When TaBSe in R-3m, rhombohedral is calculated with r2SCAN+rVV10, the λ at the reflectance dip is 520 nm and the reflectance at the dip is 35 %.

When SrAu₃Ga in P6₃/mmc, hexagonal is calculated with DFT-r2SCAN, the λ at the reflectance dip is 620 nm and the reflectance at the dip is 56 %.

When HfNbGaC in P-3m1, trigonal is calculated with DFT-r2SCAN, the λ at the reflectance dip is 520 nm and the reflectance at the dip is 48 %.

We ran DFT-r2SCAN on Ti2Ni in Fd-3m and found that its λ at the reflectance dip is 630 nm and its reflectance at the dip is 52 %.

We ran DFT-r2SCAN on Ba₅Ga₅Ge in P-6m2, hexagonal and found that its λ at the reflectance dip is 480 nm and its reflectance at the dip is 46 %.

When Ti3Rh2Pd3 in P-62m is calculated with DFT-r2SCAN, the λ at the reflectance dip is 540 nm and the reflectance at the dip is 50 %.

When Sc₂Fe₃Ru in P6₃/mmc, hexagonal is calculated with DFT-r2SCAN, the λ at the reflectance dip is 460 nm and the reflectance at the dip is 50 %.

When Ca₂CoZnC in P4/mmm, tetragonal is calculated with DFT-r2SCAN, the λ at the reflectance dip is 740 nm and the reflectance at the dip is 42 %.

When ScVFe in Imma is calculated with DFT-r2SCAN, the λ at the reflectance dip is 460 nm and the reflectance at the dip is 50 %.

When MgRuCuGa in Pmmm, orthorhombic is calculated with DFT-r2SCAN, the λ at the reflectance dip is 510 nm and the reflectance at the dip is 37 %.

We ran DFT-r2SCAN on MgHf₂C in R-3m, rhombohedral and found that its λ at the reflectance dip is 560 nm and its reflectance at the dip is 51 %.

We ran DFT-r2SCAN on CaYGaGe in Amm2, orthorhombic and found that its λ at the reflectance dip is 560 nm and its reflectance at the dip is 40 %.

When NdCoAl₄ in Pmma, orthorhombic is calculated with DFT-r2SCAN, the λ at the reflectance dip is 460 nm and the reflectance at the dip is 51 %.

We ran DFT-r2SCAN on CaRhSn5 in P4/mmm and found that its λ at the reflectance dip is 390 nm and its reflectance at the dip is 57 %.

We ran DFT-r2SCAN on BaPt₄In in F-43m, cubic and found that its λ at the reflectance dip is 490 nm and its reflectance at the dip is 55 %.

When Y₃Rh₅Si₂ in P4/mbm, tetragonal is calculated with DFT-r2SCAN, the λ at the reflectance dip is 410 nm and the reflectance at the dip is 34 %.

When BaPt2Ge in Pmmn is calculated with DFT-r2SCAN, the λ at the reflectance dip is 410 nm and the reflectance at the dip is 34 %.

We ran DFT-r2SCAN on Ti₄CuInN₂ in P-6m2, hexagonal and found that its λ at the reflectance dip is 580 nm and its reflectance at the dip is 48 %.

We ran DFT-r2SCAN on SrAg₂P₂ in I4/mmm, tetragonal and found that its λ at the reflectance dip is 400 nm and its reflectance at the dip is 34 %.

We ran DFT-r2SCAN on La2ZnGa4Al3 in P-4m2 and found that its λ at the reflectance dip is 500 nm and its reflectance at the dip is 59 %.

We ran DFT-r2SCAN on MgZrNi₄ in F-43m, cubic and found that its λ at the reflectance dip is 490 nm and its reflectance at the dip is 46 %.

We ran r2SCAN+U on CsNi₂F₆ in Fd-3m, cubic and found that its λ at the reflectance dip is 700 nm and its reflectance at the dip is 0.0 %.

We ran DFT-r2SCAN on SrRhPd2Ga4 in R-3m and found that its λ at the reflectance dip is 410 nm and its reflectance at the dip is 34 %.

When ZrGa₂Al in P4/mmm, tetragonal is calculated with DFT-r2SCAN, the λ at the reflectance dip is 540 nm and the reflectance at the dip is 49 %.

When Ca₃IrAl₃Ge₂ in P-62m, hexagonal is calculated with DFT-r2SCAN, the λ at the reflectance dip is 420 nm and the reflectance at the dip is 39 %.

When Ti4ZnC2S in P-6m2 is calculated with DFT-r2SCAN, the λ at the reflectance dip is 480 nm and the reflectance at the dip is 41 %.

We ran DFT-r2SCAN on ScCuIn in P-6m2, hexagonal and found that its λ at the reflectance dip is 400 nm and its reflectance at the dip is 34 %.

We ran DFT-r2SCAN on Ca₃Cu₄Zn₄ in I-43m, cubic and found that its λ at the reflectance dip is 510 nm and its reflectance at the dip is 52 %.

When Ca2PdAl12 in P4/nbm is calculated with DFT-r2SCAN, the λ at the reflectance dip is 670 nm and the reflectance at the dip is 58 %.

When Mg3Rh2PtIn3 in P-62m is calculated with DFT-r2SCAN, the λ at the reflectance dip is 480 nm and the reflectance at the dip is 42 %.

When tetragonal germanium arsenide is calculated with DFT-r2SCAN, the λ at the reflectance dip is 620 nm and the reflectance at the dip is 56 %.

We ran DFT-r2SCAN on Zr₂B in Cmcm, orthorhombic and found that its λ at the reflectance dip is 470 nm and its reflectance at the dip is 43 %.